Compound; Space group; experiment; Theory; E_f [eV/atom]
cubic AuZn3; Pm-3n, cubic; formation enthalpy = -93.8 kJ/mol (298 K); r2SCAN meta-GGA; -0.18